| crystal | system | theory | remark | shortest pseudocubic lattice parameter [Å] | intermediate pseudocubic lattice constant [Å] | largest pseudocubic lattice parameter [Å] |
|---|---|---|---|---|---|---|
| Sc-Ta co-doped Pbcn HfO₂ (3.12 cat.% Sc, 3.12 cat.% Ta) | stress-free, Hf₃₀ScTaO₆₄ SQS supercell, one configuration | DFT (LDA) | not checked against measurements | 4.873 | 5.145 | 5.645 |
| polar orthorhombic (Pca21) ZrO2 with Ge on 6.25% of the cation sites | clamped to the polar phase's (001) plane at +3% biaxial strain, in its own lowest orientation, one quasi-random Zr30Ge2O64 cell | DFT (r2SCAN) | not checked against measurements | 4.980 | 5.205 | 5.478 |
| monoclinic (P21/c) ZrO2 with Mg on 3.12% of the cation sites and Mo on 3.12% of the cation sites | stress-free, one quasi-random Zr30MgMoO64 cell | r2SCAN+rVV10 | not checked against measurements | 5.117 | 5.218 | 5.282 |
| antipolar o-ZrO₂ (Pbca) with 6.25% Y cation substitution compensated by 1.56% vacancies on the O sublattice | on a (111) polar-phase template at 0% epitaxial strain, in its own energetically favored orientation, one Zr₃₀Y₂O₆₃ quasirandom configuration | DFT (r2SCAN) | not checked against measurements | 5.068 | 5.129 | 5.281 |
| antipolar orthorhombic (Pbca) HfO2 with Al on 6.25% of the cation sites, Sc on 6.25% of the cation sites and compensating vacancies on 3.12% of the O sites | stress-free, one quasi-random Hf28Al2Sc2O62 cell | r2SCAN+rVV10 | not checked against measurements | 4.988 | 5.031 | 5.184 |
| Hf₀.₅Zr₀.₅O₂ (Pca2₁) doped with Ti at 6.25% of the cation sublattice | on a (111) polar-phase template at +1% epitaxial strain, in its own energetically favored orientation, one Hf₁₅Zr₁₅Ti₂O₆₄ quasirandom configuration | DFT (PBEsol) | not checked against measurements | 5.031 | 5.055 | 5.265 |
| 6.25% Ce-substituted monoclinic ZrO₂, P21/c, with dopant layers occupying successive neighbouring cation planes perpendicular to c of the polar phase | relaxed lattice, Zr₃₀Ce₂O₆₄ simulation cell | DFT (LDA) | - | 5.112 | 5.203 | 5.263 |
| La-doped monoclinic Hf₀.₅Zr₀.₅O₂ (P21/c) with La on 6.25% of cation sites and charge-compensating vacancies on 1.56% of O sites | on a (111) polar-phase template at -3% epitaxial strain, in its own energetically favored orientation, one Hf₁₅Zr₁₅La₂O₆₃ quasirandom configuration | DFT (LDA) | not checked against measurements | 5.068 | 5.101 | 5.180 |